Formula, Case, Method, Remark, ¹⁷O QCC (C_Q) [MHz]
amorphous InGaZnO4 of low density (5.53 g/cm³), "O atom (bonded to 1 In and 2 Zn; 3.22 Å from the defect) at an O vacancy holding one H (charge +1; as H on metal; the missing O was bonded to 1 In, 2 Ga and 1 Zn; nearest metals Ga at 1.7 Å, In at 2.5 Å, Ga at 2.6 Å, Zn at 2.7 Å and Ga at 3.4 Å)", HSE06 on r²SCAN geometries, such values missed their lab check; a learned potential made the glass, 5.76